Sr3VO5 [I-42d, No. 122] by r2SCAN+U → cell volume per atom 14.3 Å^3/atom
Mn3PtSb2 [I-42d, No. 122] by r²SCAN → cell volume per atom 19.8 Å^3/atom
Sc2HfO5 [C2/c, No. 15], non-spin-polarized by r²SCAN → cell volume per atom 11.9 Å^3/atom
AlP [Pbam, No. 55] by LAK → cell volume per atom 21.2 Å^3/atom